DFT results

According to LDA, the (101) surface of L10 NiCu (space group P4/mmm) (6.0 Å film) has a surface energy of 2.13 J/m².

At the r2SCAN level, a (001)-oriented α-MgH2 surface (space group #136) (18.0 Å film) shows a surface energy of 0.81 J/m².

At the LDA level, a (001)-oriented HfOS surface (space group #198) (11.3 Å film) shows a calculated band gap of 1.97 eV.

At the PBEsol level, a neutral Al vacancy in intermetallic AgCuAl2 (space group #47) (32-atom cell) shows an average outward breathing displacement of the defect's nearest neighbours of -0.069 Å and a largest displacement of a host atom of 0.230 Å.

According to PBE, Ge2S3Se (space group #166) has a calculated band gap of 0.00 eV.

At the LDA level, the (100) surface of Ni4GeSi (space group Pmn21) (3.7 Å film) (remark: doubtful: it includes the strain energy of another functional's geometry) shows a surface energy of 2.33 J/m².

At the LDA level, a neutral Cd vacancy in Mg2CdO3 (space group I4/mmm) (30-atom cell) (remark: doubtful: the moment doesn't fit the electron count, so bands are partly filled on this k-mesh) shows a total spin magnetic moment of the cell of 0.963 μ_B and a maximum local spin moment of 0.114 μ_B.

According to AM05, SnGeSi2O8 (space group #71) (remark: doubtful: it includes the strain energy of another functional's geometry) has a formation energy per atom of -2.05 eV per atom.

According to HSE06, a neutral N vacancy (site 2 of 2) in beta-Si3N4 (space group P63/m) (42-atom cell) has a total spin magnetic moment of the cell of 1 μ_B and a maximum local spin moment of 0.150 μ_B.

At the PBE level, the sodium palladium hydride Na2PdH4 (space group #139) shows a unit-cell edge length a of 5.332 Å, a lattice parameter c of 6.604 Å, a calculated density of 2.767 g cm⁻³, an average nearest-neighbour interatomic distance of 1.899 Å and an average distance from Na to its 8 nearest neighbors of 2.517 Å.

According to PBEsol, the sodium gold oxide Na3AuO (space group #221) has a volume per atom of 18.8 Å³/atom.

At the MACE-MPA-0+D3(BJ) (machine-learned potential) level, a (001)-oriented orthorhombic LiMgN surface (7.5 Å film) shows a surface energy of 2.25 J/m².

At the PBEsol level, the indium gallium sulfide InGaS3 (space group #161) shows a bulk modulus of 82 GPa.

According to PBEsol, the (010) surface of Pb2ZrTiO6 (space group Amm2) (16.0 Å film) has an E_vac − E_CBM of 3.11 eV.

According to r2SCAN, a neutral Si vacancy (next to 2 Ge and 2 Si) in SnGeSi4 (space group #44) (30-atom cell) has a calculated widest gap in the density of states around EF of 0.254 eV and a calculated energy gap between occupied and unoccupied states of 0.000 eV.

At the r2SCAN level, Ag substituting for Bi in CuAu-type LiBi (1 in 16) shows a mean distance between the dopant and its 12 nearest neighbours of 3.157 Å and a ΔV_atom/V_atom of -1.374 %.

According to PBEsol, a (11-20)-oriented intermetallic Au3AgIn surface (space group #156) (6.9 Å film) has a work function φ of 4.70 eV.

According to HSE06, a 2D form of tin platinum sulfide SnPtS4 (space group #10) (2 layers) has a calculated direct gap Eg,dir of 2.276 eV.

At the PBE level, a sheet of As2Se3 shows an ionisation energy of 5.05 eV.

According to PBE+rVV10L, a neutral In vacancy (site 3 of 3) in In5AlP6 (space group P-4m2) (24-atom cell) (remark: doubtful: the moment doesn't fit the electron count, so bands are partly filled on this k-mesh) has a total spin magnetic moment of the cell of 1.342 μ_B and a maximum local spin moment of 0.127 μ_B.

According to PBE, the (001) surface of Al (space group Fm-3m) (6.0 Å film) (remark: doubtful) has a density of electronic states g(E) within roughly 0.2 eV on either side of the Fermi level of 0.379 states/eV per atom.

According to PBE, Sn substituting for P (next to 2 Al and 2 In) in indium gallium aluminum phosphide InGaAlP3 (space group #44) (1 in 15) has a unit-cell edge length a of 3.963 Å, a lattice constant b of 4.049 Å, a lattice parameter c of 17.31 Å, a mean distance between the dopant and its 4 nearest neighbours of 2.689 Å and a ΔV_atom/V_atom of 2.529 %.

At the r2SCAN+rVV10 level, a 2D form of hafnium tin selenide HfSnSe4 (space group #10) (1 layer) shows a density of electronic states g(E) within roughly 0.2 eV on either side of the Fermi level of 0.150 states/eV per atom.

At the TPSS level, C15 CaPt2 (space group #227) shows a density of electronic states g(E) within roughly 0.4 eV on either side of the Fermi level of 0.579 states/eV per atom.